{"compound": "CaBiO3", "space_group": "R-3", "method": "PBEsol", "second-order elastic constant C44 [GPa]": 55.55, "ν_H": 0.292, "longitudinal sound speed in the polycrystalline material [km s⁻¹]": 5.279, "v_t (polycrystal) [km s⁻¹]": 2.861, "Debye temperature Θ_D from the average sound velocity [K]": 385.3}
{"compound": "Ba4SiBr4", "space_group": "P-1", "method": "PBEsol", "atomic volume [Å³ per atom]": 42.0}
{"compound": "TaSiC2", "space_group": "R3m", "system": "neutral C-site vacancy (site 3 of 8), 48 atoms per supercell", "method": "r2SCAN+SOC", "density of electronic states g(E) within roughly 0.4 eV on either side of the Fermi level [states/eV per atom]": 0.276}
{"compound": "Hf4Zr2CN5", "space_group": "C2/m", "system": "neutral Hf-site vacancy, 36 atoms per supercell", "method": "HSEsol", "density of electronic states g(E) within roughly 0.4 eV on either side of the Fermi level [states/eV per atom]": 0.175}